Simulation summary

HSE06 run on wurtzstannite Cu₂ZnSnS₄, Bi at the S position (site 3 of 3), 1 in 16 finished: substitutional energy = 2.57 eV
r2SCAN run on hafnium nickel germanide (Hf₄NiGe) in I422, #97 finished: cell volume per atom = 18.6 Å3/atom
HSE06 run on sodium titanium oxide (Na₂Ti₆O₁₃) in C2/m, #12, neutral missing O atom (site 2 of 7), 42-atom cell, from the pure elements (remark: doubtful: it includes the strain energy of another functional's geometry) finished: formation enthalpy = 5.95 eV
r2SCAN run on ZrTiNb2N4 in P3m1 finished: unit cell dimension a = 3.014 angstrom, cell parameter along the c axis = 10.88 angstrom
HSE06 run on Pb3S2Se in Immm, (001) surface, 12.7 Å film finished: calculated electronic band gap = 1.65 eV
PBEsol run on Zr₂TiCN₂ in P3m1, #156, Sn at the Zr position (next to 3 C and 3 N), 1 in 8 finished: density of states N(E) averaged over approximately EF ± 0.4 eV = 0.327 states/eV per atom
PBEsol run on PdNi₅ intermetallic in P3̄m1, #164, (101̄0) facet, 6.6 Å film finished: workfunction = 4.95 eV
PBEsol run on copper manganese bismuth selenide (CuMnBiSe₃) in P2₁/m, #11, (0 1 0) facet, 7.8 Å film (remark: not the ground state) finished: γ_surf = 0.31 J m⁻²
r2SCAN run on Pt₈In intermetallic in I4/mmm, #139, (1 0 0) facet, 16.8 Å film finished: workfunction = 5.15 eV
SevenNet-l3i5 (machine-learned potential) run on YHf2Zr3N6 in C2/m, (100) surface, 20.6 Å film finished: γ_surf = 1.32 J m⁻²
PBEsol run on Ag2HgGeS3Se in Cm, (010) surface, 4.0 Å film finished: EA = 4.15 eV
r2SCAN run on MnPt2Sn4 in R-3m, (0001) surface, 9.1 Å film finished: net magnetic moment μ = 0.54 Bohr magnetons per atom
r²SCAN+rVV10 run on MgPb₃Se₂Te₂ in R3m, #160, neutral Te-on-Pb antisite (site 2 of 3), 32-atom cell, from the pure elements finished: formation enthalpy = 2.21 eV
r²SCAN+SOC run on rubidium platinum telluride (Rb₂PtTe₂) in Immm, #71, (1 0 0) facet, 6.0 Å film finished: γ_surf = 0.65 J m⁻²
r²SCAN+rVV10 run on In5AlP4As2 in Pm finished: calculated widest band gap in the vicinity of the Fermi level = 1.036 eV, calculated HOMO-LUMO energy gap ΔEHL = 1.036 eV
PBEsol run on RuO2 in P42/mnm, Zr substituting for Ru, 1 in 8 finished: density of states N(E) averaged over approximately EF ± 0.4 eV = 0.639 states/eV per atom